Simulation summary

[HSE] near-interface V_Al, SiO2 on the polar faces of Al0.25Ga0.75N, 3.9 Å into the Al0.25Ga0.75N from interface 2 (N-face (000-1) Al0.25Ga0.75N against SiO2), site bonded to 4 N (remark: one site in one model; the defect moves or rebonds away from this site): net spin moment (charge state +3) = 0.00 μB, shortest distance across the vacancy, N-N (charge state +3) = 1.26 Å